Simulation summary

According to optB86b-vdW, LaLuB12 (Fm-3m) has a DOS near EF (about ±0.4 eV) of 0.137 states/eV per atom.

At the DFT-PBEsol level, a substitutional N impurity at the Se site (N_Se) in 2H-zinc(II) selenide (1 in every 18 substituted) shows an energy of substitution of 2.50 eV.

At the PET-MAD-S 1.6 (machine-learned potential) level, a neutral Se vacancy in Tl2Ga2SeTe3 (Fmm2) (32-atom cell, from the pure elements) shows a formation energy of 2.63 eV.

According to HSE06@PBE, AlAsInP(11-20) (P3m1, #156) (10.3 Å thick) has a computed direct gap Eg,dir of 1.887 eV.